Calculated properties

Compound  Method  Remark  Result
an adatom of Mo on free-standing monolayer 2H-WSe2  r²SCAN+rVV10  -  q at E_F = E_VBM + E_g/2 0.00 e
Fe_W+V_S defect complex in free-standing 2H-WS2 single layer  rev-vdW-DF2  -  q at E_F = E_VBM + E_g/2 0.00 e
interstitial atom of Se sitting inside the free-standing InSe monolayer  rev-vdW-DF2  -  q at E_F = E_VBM + E_g/2 0.00 e
N-site I substitutional in a freestanding hexagonal BN sheet  r²SCAN+rVV10  a further charge may be stable  q at E_F = E_VBM + E_g/2 0.00 e
Ru adatom on free-standing monolayer 2H-MoTe2  rev-vdW-DF2  -  q at E_F = E_VBM + E_g/2 0.00 e
a vacancy of Se in free-standing monolayer GaSe  dielectric-dependent range-separated hybrid r²SCAN  -  q at E_F = E_VBM + E_g/2 0.00 e; highest accessible stable charge state q 2 e; lower limit of the stable charge-state range -2 e
W adatom on free-standing monolayer 2H-WTe2  dielectric-dependent range-separated hybrid r²SCAN  a charge is only barely stable  q at E_F = E_VBM + E_g/2 0.00 e; highest accessible stable charge state q 1 e; lower limit of the stable charge-state range -1 e
nitrogen adatom on free-standing single-layer 1T-SnS2  dielectric-dependent range-separated hybrid r²SCAN  a further charge may be stable  q at E_F = E_VBM + E_g/2 0.00 e; highest accessible stable charge state q 2 e; lower limit of the stable charge-state range -1 e